Calculated properties

When the formation of Mo(CH3NCH2)(N(CH3)2)3* and H* from Mo(N(CH3)2)4* on the (110) surface of Mo with O preadsorbed at an areal density of 4.6 nm⁻² (1.75 nm² cell) is calculated with rev-vdW-DF2 (remark: this method missed its lab check on clean surfaces' barriers), the activation energy from the adsorbed reactant is 0.45 eV, the TS energy vs. gas-phase reactant is -3.14 eV and the ΔE_a,app (covered − clean), with gas-phase reference states is 0.48 eV.

When the reaction Ru(chd)(CO)3* → Ru(chd)(CO)2* + CO* on Ru(10-15) (chd: 1,3-cyclohexadiene) is calculated with RPBE//rev-vdW-DF2 (remark: it probably has a faster way to split), the activation energy from the adsorbed reactant is 0.05 eV and the TS energy vs. gas-phase reactant is -1.30 eV.

We ran optB88-vdW//rev-vdW-DF2 on CC(O)CHCO* → CHC(C)O* + CO* on Rh(211) (remark: the same calculation in rev-vdW-DF2 missed its lab check) and found that its activation energy from the adsorbed reactant is 0.55 eV.

We ran RPBE//rev-vdW-DF2 on the reaction Ti(Cp)* → Ti(cyclo[CCHCHCHCH])* + H* on Si/Ti-terminated C54-TiSi2(131) (axes a < b < c) and found that its activation energy from the adsorbed reactant is 1.04 eV.